Calculated properties

We ran rSCAN on ordered PbS<sub>0.5</sub>Se<sub>0.5</sub> (C2/m, monoclinic) (remark: doubtful) and found that its hole mass (harmonic mean over directions) is 0.141 m_e.
When erniggliite (As<sub>2</sub>S<sub>6</sub>SnTl<sub>2</sub>) (under uniaxial strain of +1.5% in the [0001] direction, other dimensions fixed) is calculated with DFT (PBE), the hole mass (harmonic mean over directions) is 1.333 m_e, the energy relative to the unstrained cell is 0.280 meV/atom and the uniaxial stress, positive in tension is 0.279 GPa.
We ran DFT (PBE) on Cs2Ge2Cl3Br3 (Cm) and found that its hole mass (harmonic mean over directions) is 0.188 m_e, its shear modulus (Hill average) is 5.62 GPa, its Young's modulus (Hill average) is 13.83 GPa, its Poisson's ratio (Hill average) is 0.231 and its longitudinal speed of sound in a polycrystal is 2.159 km/s.
When CdSnO2 (P4/nmm) (at 1 GPa) is calculated with PBE+D3(BJ), the hole mass (harmonic mean over directions) is 0.768 m_e.